First-principles data

We ran r2SCAN meta-GGA on monoclinic Sc₃Hf₂ZrN₆ [C2/m] and found that its mean Bader charge (Sc) is 1.78 e, its mean Bader charge (Hf) is 2.17 e, its mean Bader charge (Zr) is 2.05 e and its mean Bader charge (N) is -1.96 e.
When SrLa2B18 [P4/mmm] is calculated with r2SCAN meta-GGA, the mean Bader charge (Sr) is 1.51 e, the mean Bader charge (La) is 1.78 e and the mean Bader charge (B) is -0.28 e.